* monoclinic PuSr2KCl8 in P2/m: r2SCAN+rVV10 shortest Pu–Cl bond length 2.72 angstrom, shortest Sr–Cl bond length 2.83 angstrom, shortest K–Cl bond length 2.96 angstrom
* SrPd3Sb2 in C2/m: r²SCAN shortest Pd–Sb bond length 2.60 angstrom, shortest Sr–Pd bond length 3.27 angstrom, shortest Sr–Sb bond length 3.32 angstrom
* tetragonal ZnPd9Ta2 in P4/mmm: r²SCAN shortest Ta–Pd bond length 2.67 angstrom, NN Pd–Pd separation 2.75 angstrom, shortest Pd–Zn bond length 2.77 angstrom
* orthorhombic Al2MgCa6 in Immm: r²SCAN NN Al–Al separation 2.62 angstrom, shortest Ca–Al bond length 3.19 angstrom, shortest Ca–Mg bond length 3.49 angstrom
* Au8Ge3Bi3 in C2/m: r²SCAN shortest Au–Ge bond length 2.54 angstrom, shortest Au–Bi bond length 2.87 angstrom
* triclinic C18H36Cl4N8O6Pt in P-1: r2SCAN+rVV10 shortest H–O bond length 1.01 angstrom, shortest N–H bond length 1.02 angstrom, shortest H–C bond length 1.08 angstrom, shortest C–O bond length 1.24 angstrom, shortest N–C bond length 1.28 angstrom, shortest N–Pt bond length 2.02 angstrom
* tetragonal Au2Sc2Y in P4/mbm: r²SCAN shortest Sc–Au bond length 2.91 angstrom, shortest Y–Au bond length 3.07 angstrom
* rhombohedral Zn3PdMg2 in R-3m: r²SCAN NN Zn–Zn separation 2.54 angstrom, shortest Pd–Zn bond length 2.60 angstrom, shortest Mg–Pd bond length 2.97 angstrom